Within DFT-r2SCAN, substitutional Co on the Al sublattice at the Σ9 (221)/[1-10] STGB in CsCl-type RuAl (solute swapped for an Al atom 2.6 Å from the plane of the boundary, one per 0.80 nm² of boundary area) (remark: not checked against measurements) is found to have a segregation energy from a substitutional site in bulk RuAl (negative if bound) of -0.01 eV.
Within DFT-HSE06, a defect pair of F at the O position and Lu at the Hf position in monoclinic hafnium oxide (charge -1, spin 1/2, on the O site with 3 Hf at a mean 2.08 Å, about C1 symmetry, nucleus: O with 4 Hf at 2.12 to 2.29 Å, 2.13 Å from the atom with the most spin) is found to have a principal ¹⁷O hyperfine value (smallest in size) of 2.24 MHz, a principal ¹⁷O hyperfine value (middle in size) of 3.55 MHz, a principal ¹⁷O hyperfine value (largest in size) of -18.5 MHz and a core-polarization part of the isotropic ¹⁷O hyperfine coupling of 4.16 MHz.
The band of the rock of CH3 bonded to C (mixed with the rock of CH3 bonded to N; rock of CH2 bonded to C and N; the higher in wavenumber of 2 such; one mode per cell) at the reacting site after the step O-H* + (O)2Hf(NEtMe)2* → (O)3Hf(NEtMe)* + HNEtMe (earlier: Hf(NEtMe)4 binds at O-H and loses NEtMe as HNEtMe, then the grafted group loses NEtMe as HNEtMe to another O-H) on amorphous SiO2 with 4.1 OH per nm² (1.5 nm² cell) was studied in r2SCAN+rVV10 (remark: one small patch, and a learned potential made the glass; the product may have lower forms), where its share of the named motion in the band equals 25 %.
A C atom (in C4F3; bonded to F and C, and to Al of the surface) of reacted hexafluorobutadiene (split into 3 × F (on Al) and C4F3 (on Al and N)) on pristine AlN(10-10) (surface coverage 1.08 nm⁻²) was studied in r2SCAN+rVV10 (remark: other products may be lower), where its bond length C-F equals 1.34 Å, its bond length C-C equals 1.36 Å, its bond length C-Al (to the surface) equals 2.00 Å and its height above the adsorbate-free surface's top heavy atom equals 2.0 Å.
the gas-phase dissociative ionization e⁻ + SiF3(iPr-amd) → SiF3 + iPr-amd⁺ (rearranged) + 2 e⁻ (iPr-amd: N,N'-diisopropylacetamidinato) was studied in B2GP-PLYP-D3(BJ)//ωB97X-D3(BJ) (remark: not checked against measurements), where its thermochemical threshold energy at 0 K equals 10.22 eV.
An In atom (bonded to 5 O; 3.75 Å from the defect) at an O vacancy with one H 2.3 Å away (charge -1; as H on metal; the missing O was bonded to 2 In and 1 Zn; the metals nearest to the vacant site are In at 1.6 Å, In at 1.8 Å, Zn at 2.3 Å, Zn at 2.8 Å and Zn at 3.3 Å) in amorphous In-Ga-Zn oxide (In:Ga:Zn = 2:1:2) was studied in LAK on r2SCAN geometries (remark: such values missed their lab check, which had only other elements; a learned potential made the glass; metals trap two of the electrons, and in HSE06 such forms are almost never as stable as charge +1), where its quadrupole coupling C_Q of ¹¹⁵In equals 164 MHz.
An O interstitial in trigonal Ni2Al3 (space group No. 164) (with one Ni atom displaced off-site) was studied in DFT-r2SCAN (remark: not checked against measurements; a lower pair with a displaced host atom isn't counted), where its formation energy relative to that of O's most stable site (extreme Ni-rich limit, where a native defect costs no energy) equals 0.00 eV, its formation energy relative to that of O's most stable site (extreme Al-rich limit, where a native defect costs no energy) equals 0.74 eV and its formation energy relative to that of O's most stable site (chemical potentials midway between their two extremes) equals 0.25 eV.
Within HSE06 on r2SCAN geometries, an O atom (bonded to 4 Zn at 1.95 to 2.07 Å) in amorphous In-Zn oxide (In:Zn = 1:5) (defect-free, quenched sample 6) (remark: such values missed their lab check; a learned potential made the glass) is found to have a quadrupole coupling C_Q of ¹⁷O of -4.39 MHz.
Within HSE06 on r2SCAN geometries, an O atom (bonded to 4 In; 2.47 Å from the defect) at interstitial H (charge -1; as H on metal; nearest metals Ga at 1.7 Å, In at 1.9 Å, Ga at 3.0 Å, In at 3.2 Å and In at 3.4 Å) in In-Ga-O in the amorphous phase (In:Ga at. ratio 2:1) (remark: such values missed their lab check; a learned potential made the glass; the structure isn't a minimum in HSE06; usually not the lowest form at this charge) is found to have a quadrupole coupling C_Q of ¹⁷O of -2.50 MHz.
Within r2SCAN+rVV10, a shorted capacitor of wurtzite Al0.67Sc0.33N (0001) between Ru(0001) electrodes (8 cation planes thick, ordered alloy with zigzag chains of the rarer cation, hcp Ru strained to fit the film, abrupt single-domain model, with 1 N added for each outermost cation at its top interface, polarized toward the top interface) (remark: not checked against measurements) is found to have an out-of-plane electric field in the film (negative if it opposes the polarization) of 2.5 MV/cm.
Within transition-state theory on RPBE//r2SCAN+rVV10, the reaction Si2H6(g) → Si2H5* + H* (dissociative adsorption) at two top atoms that face each other across a trough (bare Si and bare Si) on otherwise hydrogen-terminated Si(110) surface (in-plane supercell area 1.25 nm²) (remark: r2SCAN+rVV10 missed its lab check on barriers; a barrierless path may exist) is found to have a log10 of the rate of crossing the barrier in s⁻¹ (from the gas at 1 Torr, per free site, 400 °C) of -0.9, a log10 of the rate of crossing the barrier in s⁻¹ (from the gas at 1 Torr, per free site, 600 °C) of 0.0, a log10 of the rate of crossing the barrier in s⁻¹ (from the gas at 1 Torr, per free site, 800 °C) of 0.6 and a log10 of the rate of crossing the barrier in s⁻¹ (from the gas at 1 Torr, per free site, 1000 °C) of 1.0.
Within DFT-r2SCAN, an In atom (bonded to 4 O; to 5 O without the defect; 2.74 Å from the defect) at interstitial H (charge -1; as a hydroxyl; nearest metals Zn at 2.2 Å, Zn at 2.4 Å, In at 2.5 Å, Zn at 2.7 Å and In at 2.7 Å) in amorphous In-Ga-Zn oxide (In:Ga:Zn = 5:1:6) (remark: not checked against measurements; a learned potential made the glass; it may ionize in a larger cell; metals trap two of the electrons, and in HSE06 such forms are almost never as stable as charge +1; without the cell's charged background, about 0.2 eV higher per unit of positive charge; with the core hole its sign may differ) is found to have an initial-state In 1s binding-energy shift (relative to its element's mean in the defect-free film) of 0.43 eV and an initial-state In 1s binding-energy shift (relative to the same atom without the defect) of 0.26 eV.